Task: estimate the rev-vdW-DF2 result for the reaction Al(CH3CH(CH2)CH3)3I* + TiI3* → Al(CH3CH(CH2)CH3)2I* + Ti(CH3CH(CH2)CH3)I3* on Al-terminated γ-TiAl(110).
Answer: stretched Al-C bond length in the TS geometry (bond breaking) 2.48 Å, carbon-titanium distance in the activated complex (bond being formed) 2.44 Å, ν$_{imag}$ of the transition state (magnitude, slab frozen) 247 1/cm, net adsorbate charge at the transition state from Bader analysis -1.39 e and zero-point energy correction to the forward activation energy -0.02 eV

Q: What does rev-vdW-DF2 give for AlH(CH$_{3}$)$_{2}$* dissociation to AlH(CH$_{3}$)* and CH$_{3}$* on the Al-terminated θ-CuAl$_{2}$(001) surface at a precoverage of 6.8 CH$_{3}$ nm⁻² (A = 1.46 nm²) (remark: the saddle has no imaginary mode on a rigid slab; the surface itself rearranges; the layer rearranges into a higher form than its reference, and a lower one may exist)?
A: The stretched Al-C bond length in the TS geometry (bond breaking) is 3.30 Å and the zero-point energy correction to the forward activation energy is 0.00 eV.

Q: What does rev-vdW-DF2 give for the reaction Al(CH3)2(Cp)* → Al(CH3)2* + (Cp)* on Al/Ir-terminated IrAl(110)?
A: The stretched Al-C bond length in the TS geometry (bond breaking) is 2.69 Å, the ν$_{imag}$ of the transition state (magnitude, slab frozen) is 116 1/cm, the net adsorbate charge at the transition state from Bader analysis is 0.50 e and the zero-point energy correction to the forward activation energy is -0.02 eV.

Task: estimate the rev-vdW-DF2 result for the dissociation step *Al(CH2CHCH2)Cl2 → *AlCl2 + *CH2CHCH2 on the (110) facet of NiAl terminated by both Al and Ni.
Answer: stretched Al-C bond length in the TS geometry (bond breaking) 2.68 Å, ν$_{imag}$ of the transition state (magnitude, slab frozen) 62 1/cm, net adsorbate charge at the transition state from Bader analysis -0.34 e and zero-point energy correction to the forward activation energy -0.02 eV

Task: estimate the rev-vdW-DF2 result for the reaction Al(N(CH3)2)2(EtCp)* → Al(N(CH3)2)2* + (EtCp)* on Al-terminated RuAl(100).
Answer: stretched Al-C bond length in the TS geometry (bond breaking) 3.32 Å, ν$_{imag}$ of the transition state (magnitude, slab frozen) 202 1/cm, net adsorbate charge at the transition state from Bader analysis -1.42 e and zero-point energy correction to the forward activation energy -0.04 eV

Task: estimate the rev-vdW-DF2 result for splitting of Al(CH$_{3}$)$_{3}$* into Al(CH$_{3}$)$_{2}$* + CH$_{3}$* on the mixed aluminum/rhodium-terminated RhAl(110) surface.
Answer: stretched Al-C bond length in the TS geometry (bond breaking) 3.10 Å, ν$_{imag}$ of the transition state (magnitude, slab frozen) 33 1/cm, net adsorbate charge at the transition state from Bader analysis 0.22 e and zero-point energy correction to the forward activation energy -0.04 eV